{"compound": "BaGeMgSe4", "space_group": "P21/m", "method": "r2SCAN+rVV10", "band center ε_4p − E_VBM of occupied Se states [eV]": -2.32}
{"compound": "CdGe2Na2S6", "space_group": "Cc", "method": "r2SCAN", "band center ε_3p − E_VBM of occupied S states [eV]": -1.89}
{"compound": "Cs2Na2Te4Zr", "space_group": "C222", "method": "r2SCAN+rVV10", "band center ε_5p − E_VBM of occupied Te states [eV]": -1.39}
{"compound": "TlCuMn2Cl8", "space_group": "P-3", "method": "r2SCAN+U+rVV10", "band center ε_3d − E_VBM of occupied Mn states [eV]": -2.87, "3p-projected electron count per Cl site in the occupied bands": 5.5, "band center ε_3p − E_VBM of occupied Cl states [eV]": -2.26}